Calculated properties

An O vacancy with one H 4.0 Å away (charge 0; as H on metal; the missing O was bonded to 2 In and 2 Ga; the metals nearest to the vacant site are In at 1.7 Å, Zn at 1.8 Å, Ga at 2.2 Å, Ga at 3.2 Å and Ga at 3.6 Å) in amorphous oxide with a metal composition of In:Ga:Zn = 2:3:1 was studied in HSE (remark: not checked against measurements; a learned potential made the glass; it may ionize in a larger cell), where its excess energy over the mean of the next higher and next lower charge states (positive means never the ground state) equals 1.11 eV.